Compound & Symmetry & experimental value & Method & Result \\
\hline
Sn2Mg6Ge & P-3m1, trigonal & - & r2SCAN & density 3.46 g/cc; formation energy with respect to competing phases 14 meV/atom; cohesive energy E_c 2.57 eV atom⁻¹ \\
Ni3S4 & Fd-3m & density 4.7 g/cm³ & r2SCAN & density 4.84 g/cc; formation energy with respect to competing phases -23 meV/atom; cohesive energy E_c 4.17 eV atom⁻¹; DOS at E_F 0.41 per eV per atom \\